Simulation summary

We ran DFT-PBE on SnCa<sub>5</sub>SrGeO<sub>2</sub> [Amm2, no. 38] (remark: doubtful: it includes the strain energy of another functional's geometry) and found that its energy of mixing from Sr6SnGeO2 and Ca6SnGeO2 in the P4/mmm structure is 9.029 meV/atom.